| Crystal | Space group | Case | expt. | Theory | Result |
|---|---|---|---|---|---|
| ScNbOs2 | Fm-3m | (100) surface | - | r²SCAN | E_vac − E_F 3.46 eV |
| Fe2O3 | C2/m | - | Fe2O3 (R-3c): cohesive energy 2404.3 kJ/mol (298.15 K, atomisation enthalpy at 298 K); Fe2O3 (hexagonal, R-3c): density 5.24 g/cm³ | GGA-PBE | D_calc 4.84 g cm⁻³; decomposition energy (negative if stable) 10 meV per atom; cohesion energy 5.11 eV atom⁻¹ |
| FeTlSe2 | No. 43 | - | - | r2SCAN+rVV10 | formation enthalpy -0.39 eV atom⁻¹ |
| PbPF7 | No. 2 | - | - | LDA | D_calc 5.88 g cm⁻³ |
| La2O5C | No. 63 | - | - | GGA-PBE | net magnetization 0.00 Bohr magnetons per atom |
| IrCr2N | No. 194 | - | - | r²SCAN | maximum local magnetic moment 2.12 μ_B; saturation magnetic polarisation J_s 0.00 T; absolute spin polarisation at the Fermi level 0.0 %; FM stabilisation energy against the most favourable competing order -302.8 meV per magnetic atom |
| Pd3Na2O7 | No. 12 | - | - | r²SCAN | formation enthalpy -0.81 eV atom⁻¹ |
| NbHf2YO8 | No. 8 | - | - | r²SCAN | formation enthalpy -3.58 eV atom⁻¹ |
| TaHfTeI7 | No. 3 | - | - | r2SCAN+D4 | mean atomic volume 39.0 Å³ per atom |
| LiBeSO4F | No. 9 | - | - | HSE06 | mean atomic volume 11.9 Å³ per atom |
| ZnPtBa | No. 194 | - | - | r²SCAN | D_calc 8.45 g cm⁻³; decomposition energy (negative if stable) -41 meV per atom; cohesion energy 3.80 eV atom⁻¹; density of states at the Fermi level 0.39 per eV per atom |
| CaCu2O2 | I41/amd | - | - | r²SCAN | mean atomic volume 13.1 Å³ per atom |